Computed values

adsorbate-free Rh(111), surface Rh atom (bonded to 9 Rh, and to N and Zr of the adsorbate; 0.2 Å above the adsorbate-free surface's top heavy atom; one of 3 alike) beside intact adsorbed Zr(NMe2)4, surface coverage 1.01 nm⁻² by r2SCAN on r2SCAN+rVV10 geometries -> Rh Bader charge (ground state) -0.02 e, Bader charge of Rh with the core hole (hole charge included) -0.11 e